First-principles data

## Si vacancy near the interface of SiO2 on 4H-SiC(11-20), 2.2 Å into the 4H-SiC from interface 2, at a site bonded to 4 C, Fermi level at the VBM of 4H-SiC, against Si
HISS results
remark: one site in one model; the defect moves or rebonds away from this site; includes a wider rearrangement of the stack; not checked against measurements
formation energy (charge +2): 0.79 eV
formation energy (charge +1): 2.14 eV
formation energy (charge 0): 5.11 eV
formation energy (charge -1): 7.48 eV
formation energy (charge -2): 11.19 eV

## one Br atom interacting with a free-standing 1H-WS2 monolayer containing one V_S on its top face
r²SCAN+rVV10 results
remark: barely checked against measurements
binding energy (at its deepest site, against the free atom, positive if bound): 2.31 eV
energy relative to ½ Br2 (at its deepest site): -1.16 eV

## cyclo[C(CH(CH3)2)CH2CH2CH(CH3)CHCH]* → cyclo[C(CH(CH3)2)CH2CH2C(CH3)CHCH]* + H* on Ru(0001)
rev-vdW-DF2 results
remark: this method missed its lab check
activation barrier from the adsorbed reactant: 0.62 eV

## ZrO2 in the monoclinic P21/c phase, polar-phase (001) in-plane lattice, ε∥ = 0%, this phase in its lowest-energy epitaxial orientation
r²SCAN+rVV10 results
remark: not checked against measurements
mean static permittivity (at fixed strain): 19.8
static permittivity normal to the film (at fixed strain, with its long axis along the film's normal and its twofold axis in the film's plane): 16.4
mean optical permittivity: 4.92
lowest principal static permittivity (at fixed strain): 16.1
middle principal static permittivity (at fixed strain): 21.2
highest principal static permittivity (at fixed strain): 22.2

## oxygen interstitial close to the amorphous HfO2/amorphous In3GaZn2O8 interface, layer: amorphous HfO2, distance from interface 1: 5.9 Å, bonded atoms: 2 Hf + 1 O (charge +2), 3 Hf (charge -2)
TASK results
remark: one site in one model; the same calculation in HSE06 missed its lab check
effective correlation energy U (charge 0): 3.27 eV

## Σ51 (117)[1-10] symmetric tilt grain boundary in rock-salt MgO
HSE06 results
remark: not checked against measurements
grain boundary energy: 1.939 J/m²

## zinc blende SiC, interstitial hydrogen diffusion, path: the lowest for long-range travel, charge +1
r²SCAN results
remark: not checked against measurements
migration barrier: 0.55 eV
migration volume (positive if pressure raises the barrier): -0.9 Å³
slope of the migration barrier with tensile biaxial strain in the (001) plane (minimum over orientations): -6 meV/%
slope of the migration barrier with tensile biaxial strain in the (001) plane (maximum over orientations): 62 meV/%
slope of the migration barrier with tensile strain under uniaxial stress along [110] (minimum over orientations): -4 meV/%
slope of the migration barrier with tensile strain under uniaxial stress along [110] (maximum over orientations): 70 meV/%

## amorphous gallium zinc oxide with an atomic Ga:Zn ratio of 5:1, Ga atom (neighbours O at 1.90, 1.91, 1.93, 1.95 and 1.96 Å; nearest metal Ga at 2.89 Å; 4.76 Å from the defect) at an O vacancy holding one H (charge 0; as H on metal; the missing O was bonded to 2 Ga and 1 Zn; nearest metals Ga at 1.9 Å, Ga at 2.0 Å, Zn at 2.3 Å, Ga at 3.2 Å and Ga at 3.3 Å)
r²SCAN results
remark: not checked against measurements; a learned potential made the glass; it may ionize in a larger cell; this method's Ga and In couplings were 30 to 70% too small in two measured radicals; the isotropic part lacks core polarization; this form is never the stable one in HSE06
isotropic ⁶⁹Ga hyperfine coupling: 55.1 MHz
principal ⁶⁹Ga hyperfine value (smallest in size): 54.2 MHz
principal ⁶⁹Ga hyperfine value (middle in size): 54.5 MHz
principal ⁶⁹Ga hyperfine value (largest in size): 56.5 MHz